Compound & Space group & System & Functional & Remark & Result \\
\hline
YAlCO & #166 & - & HSE06 & - & cell length a 3.452 Å; lattice constant c 30.85 Å; D$_{calc}$ 4.502 g cm⁻³; average nearest-neighbor distance 2.035 Å; minimum distance between any two atoms 1.815 Å \\
LaIrAl$_2$ & #160 & - & r²SCAN & - & volume 22.0 Å³/atom \\
delta-Ni$_2$Al$_3$ & - & - & HSE06 & - & DOS within ~0.4 eV of E$_F$ 0.211 states/eV per atom \\
Hf$_2$Zn$_3$In & #69 & neutral In-on-Hf antisite (In$_{Hf}$) (next to 2 Hf, 2 In and 10 Zn), 36 atoms per supercell & vdW-DF3-opt2 & - & DOS within ~0.4 eV of E$_F$ 0.461 states/eV per atom \\
Sc$_4$Cu$_3$AgO$_8$ & #166 & - & MACE-MPA-0 (machine-learned potential) & - & volume 13.4 Å³/atom \\
Ba$_2$PdAuAl$_4$ & #38 & neutral Au vacancy defect (Vac$_{Au}$), 32 atoms per supercell & MS0 & - & DOS within ~0.4 eV of E$_F$ 0.497 states/eV per atom \\
Ba$_4$BiSe$_2$ & #141 & S incorporated on the Se sublattice (S$_{Se}$), substitution level 1/8 & vdW-DF2 & - & DOS within ~0.4 eV of E$_F$ 0.681 states/eV per atom \\
AgCd2GaSe4 & I-42m & (100) surface, 6.0 Å film & PBEsol & - & conduction band minimum below the vacuum level 4.47 eV \\
tetragonal scheelite bismuth orthovanadate & #88 & Ag incorporated on the vanadium sublattice (Ag$_{V}$), substitution level 1/4 & r²SCAN+rVV10 & - & energy of substitution 11.76 eV \\
Ti10PdSb5 & C2 & neutral C interstitial, 32-atom cell & r²SCAN & - & DOS within ~0.4 eV of E$_F$ 0.817 states/eV per atom \\
TaNb$_2$W$_5$ & #63 & - & SOGGA & doubtful: it includes the strain energy of another functional's geometry & ΔE$_f$ -0.07 eV atom⁻¹ \\
Mg$_3$Y$_3$PtPd$_2$ & #157 & neutral Mg-on-Pd antisite (Mg$_{Pd}$), 54-atom supercell, elemental reference states & LDA & doubtful: it includes the strain energy of another functional's geometry & energy of formation 2.03 eV \\
BaSrPtZn (11-20) surface & #160 & d$_{slab}$ = 8.9 Å & PBEsol & - & WF 2.76 eV \\
La$_6$Ag$_6$BiSb$_5$ & #189 & closely spaced impurity pair & r²SCAN & - & binding energy E$_b$ of the defect pair (negative for attraction) -0.007 eV \\
Fe2Co3Ni4 & C2/m & - & PBEsol & - & DOS within ~0.2 eV of E$_F$ 0.998 states/eV per atom; spin polarization near E$_F$ -65.08 %; Voigt–Reuss–Hill shear modulus 97.91 GPa; Young's modulus (Voigt–Reuss–Hill average) 256.7 GPa; maximum local spin moment 2.625 μ_B; Hill-averaged Poisson ratio 0.311 \\
Ca$_2$Ag$_4$ZnAl$_3$ & #115 & Li incorporated on the Ag sublattice (Li$_{Ag}$) (site 3 of 3), substitution level 1/16 & PBEsol & - & energy of substitution 0.62 eV \\
MgVRu2 & P4/mmm & - & HSE06 & - & DOS within ~0.4 eV of E$_F$ 0.516 states/eV per atom \\
K$_2$CuVSe$_4$ (100) surface & #70 & d$_{slab}$ = 5.5 Å & r²SCAN+rVV10 & - & maximum local spin moment 1.955 μ_B \\
CdHg$_2$Zn$_2$Se$_5$ (100) surface & #44 & d$_{slab}$ = 8.3 Å & vdW-DF2 & - & ionization potential (IP) 5.48 eV \\
Ti5AlPb2 & I4/mcm & (101) surface, 11.6 Å film & HSE12s & - & DOS within ~0.2 eV of E$_F$ 0.749 states/eV per atom \\
Lu5Ir2 & C2/c & (001) surface, 10.4 Å film & PBEsol & - & E$_{surf}$ 1.44 J m-2 \\
ordered Sc$_{0.5}$In$_{0.5}$N & #47 & neutral N vacancy defect (Vac$_{N}$) (next to 6 In), 24 atoms per supercell & r²SCAN+rVV10 & - & calculated width of the largest electronic gap close to E$_F$ 0.643 eV; calculated occupied-unoccupied gap 0.000 eV \\
alpha-quartz GeO2 & P3121 & Ni substituting for Ge, 1 in 9 & N12 & - & net magnetic moment of the simulation cell (spin only) 4 μ_B; maximum local spin moment 1.873 μ_B \\
Pb$_2$OF$_2$ & #137 & - & HSE06 & - & calculated bandgap energy 3.97 eV \\